Calculated properties

| Crystal | Symmetry | Method | Result |
|---|---|---|---|
| Hf4NbMoC4N2 | C2 | r²SCAN | mean bond length at the N site for 6-fold coordination 2.267 angstrom; mean bond length at the C site for 6-fold coordination 2.266 angstrom |
| Ti8Si2C3N | Cm | r²SCAN | mean bond length at the N site for 6-fold coordination 2.128 angstrom; mean bond length at the C site for 6-fold coordination 2.142 angstrom |
| Ca2ZrSnN4 | P2/m | r²SCAN | mean bond length at the N site for 6-fold coordination 2.374 angstrom |
| orthorhombic Zr<sub>4</sub>Zn<sub>2</sub>ON | Amm2, No. 38 | r²SCAN | mean bond length at the N site for 6-fold coordination 2.255 angstrom |
| monoclinic Zr<sub>6</sub>C<sub>3</sub>N | C2, No. 5 | r²SCAN | mean bond length at the N site for 6-fold coordination 2.309 angstrom; mean bond length at the C site for 6-fold coordination 2.317 angstrom |
| Ca2ZrSnPN3 | Pm | r²SCAN | mean bond length at the N site for 6-fold coordination 2.496 angstrom; mean bond length at the P site for 6-fold coordination 2.663 angstrom |